[DFT (PBEsol)] ordered CaSn0.5Ge0.5 (Amm2, No. 38): electronic density of states near the Fermi level (within about 0.2 eV) = 0.499 states/eV per atom, average v_F = 4.051 10⁵ m/s
[DFT (PBEsol)] ordered MgSi0.5Ge0.5O3 (Cm, No. 8), neutral V_{O} (site 6 of 6), 30-atom cell: calculated max. energy gap near E_F = 2.121 eV, calculated highest occupied to lowest unoccupied eigenvalue gap = 2.121 eV
[rev-vdW-DF2] HfPdBi (I4mm, No. 107), (110) slab, 14.3 Å film: specific surface energy = 1.20 J/m^2
[DFT (PBE)] ordered Si0.5Sn0.5 (P3m1, No. 156), neutral Si_{Sn}, 36-atom cell, Si-rich (remark: doubtful): E_form = 0.36 eV